First-principles data

Formula, Space group, Theory, Remark, net spin moment [μB per atom]
Ca8Au3Si12, P2, DFT-r2SCAN, -, 0.0
Rb2BaSiO4, "P2_13, #198", DFT-r2SCAN, -, 0.0
Mg5Co2O8, "Immm, #71", r2SCAN+U, the magnetic order is undecided, 0.0
ZnTe2, P-421m, r2SCAN+rVV10, -, 0.0
Ca4Ga2PaTaO12, P-1, DFT-r2SCAN, -, 0.0
NaAg16Hg6RuSi8O32, "C2, #5", r2SCANh, the magnetic order is undecided, 0.0
Zr3AlN, "Pm-3m, #221", DFT-r2SCAN, -, 0.0
Li3Cu3Zn2Al6SeS13, P1, DFT-HSE06, -, 0.0